Calculated properties

Task: estimate the HSE06 result for a silicon atom occupying a magnesium lattice site in MgAl₂O₄ spinel (with the pure elements as reservoirs) (remark: not checked against measurements).
Answer: formation energy (EF = Eg/2) 0.95 eV, ground-state defect charge for EF − EV = Eg/2 2 e, formation energy (charge +2, Fermi level at VBM) -6.23 eV and formation energy (charge 0, Fermi level at VBM) 6.01 eV